Simulation summary

We ran r2SCAN+rVV10 on one Ar atom in porous OSG (SiCOH) network of composition Si27C18O45H54 with three Si atoms for every two methyl groups (at the top of the barrier in one periodic cell's bottleneck, closest contact 2.88 Å between Ar of the gas and H of the glass, opening centred 2.81 Å from the nearest atom of the undisturbed structure) (remark: the glass is a bond-switching model; the top is approximate, as no saddle converged) and found that its highest harmonic frequency of the guest (host atoms fixed) is 70 cm⁻¹ and its 2nd highest harmonic vibrational wavenumber of the guest in the rigid glass is 40 cm⁻¹.
When Y-substituted wurtzite GaN (33.3% cation-site substitution) ((0001) monodomain film, in-plane biaxial strain +3%, a single quasi-random Ga32Y16N48 configuration) is calculated with GGA-PBEsol (remark: not checked against measurements), the elastic modulus C11 is 205 GPa, the elastic modulus C12 is 103 GPa, the elastic modulus C13 is 99 GPa, the elastic modulus C33 is 183 GPa and the elastic modulus C44 is 73 GPa.
We ran harmonic transition-state theory on RPBE//rev-vdW-DF2 on the surface reaction CCHCHCO(ads) + O(ads) → CCCHCO(ads) + OH(ads) on Mo(110) and found that its common logarithm of the rate constant of the forward reaction in s⁻¹ per site, at 200 °C and unit coverages is -8.3, its common logarithm of the rate constant of the forward reaction in s⁻¹ per site, at 300 °C and unit coverages is -4.6, its common logarithm of the rate constant of the forward reaction in s⁻¹ per site, at 400 °C and unit coverages is -1.9 and its log10 of the reverse rate coefficient in s⁻¹ per surface site at 300 °C, for unit coverages of the reacting species is 5.2.
We ran HSE06-D3(BJ)//r2SCAN+rVV10 on the etch step (*Ge)(*GeH)2GeF + HF(g) + H2O(g) → (*Ge)(*GeH)GeF2 + *GeH2 + H2O(g) (HF breaking the Ge-Ge chain bond, with H2O as the proton's relay) on Ge(110) with a single hydrogen atom chemisorbed on each first-layer germanium atom (simulation box with 1.36 nm² in-plane area) (remark: r2SCAN+rVV10 missed its lab check on barriers) and found that its reaction barrier measured from the adsorbed initial state is 2.55 eV, its barrier height relative to the separated reactants is 1.66 eV and its Ea,rev (from adsorbed products) is 1.36 eV.
We ran LAK on r2SCAN geometries on an In atom (bonded to 5 O; 3.52 Å from the defect) at an O vacancy holding two H (charge +2; as one H on metal and a hydroxyl; the missing O was bonded to 4 In; nearest metals In at 2.0 Å, In at 2.2 Å, In at 2.3 Å, In at 2.5 Å and Ga at 3.5 Å) in amorphous phase of In-Ga-Zn-O with 3:1:2 cation stoichiometry (remark: such values missed their lab check, which had only other elements; a learned potential made the glass; includes a lasting rearrangement of the glass) and found that its C_Q (e²qQ/h) of ¹¹⁵In is -250 MHz.
We ran PBE0-D3(BJ)//ωB97X-D3(BJ) on the gas-phase dissociative electron attachment e⁻ + Si(nPr)(OMe)2 → Si(OMe)2 + nPr⁻ (remark: not checked against measurements) and found that its thermodynamic threshold (T = 0 K) is 1.83 eV.
We ran HSE06 ΔSCF on r2SCAN+rVV10 geometries on an N atom (bonded to H and 2 C, and to Mg of the surface) of intact adsorbed HNMe2 on bare MgO (100) substrate (coverage = 0.71/nm2) (remark: not checked against measurements) and found that its core-level N 1s binding-energy shift (relative to N bonded to H and 2 C in gaseous HNMe2) is -0.12 eV.
We ran rev-vdW-DF2 on S-site Pb in free-standing 2H-WS2 single layer and found that its most stable charge state for EF at midgap is 0.00 e.